Simulation summary

LaAg4In (space group F-43m) by WC (remark: doubtful: the gap is so narrow that the bands may be crossed or inverted) -> calculated band gap Eg 0.14 eV
K2NaLiTeSe (space group I212121) by Hartree-Fock -> mean atomic volume 33.0 A^3/atom